Nb_In[0] in NbV4In intermetallic (F-43m) (supercell of 24 atoms) was studied in SCAN+rVV10, where its density of states N(E) averaged over approximately EF ± 0.4 eV equals 1.113 states/eV per atom.
Within MGGAC, a (10-10) slab of HfZr2 intermetallic (P6/mmm) (8.6 Å slab) is found to have a theoretical band gap of 0.00 eV. In experiments on bulk HfZr2 (phase not stated), the band gap is 0 eV (a metal, no gap).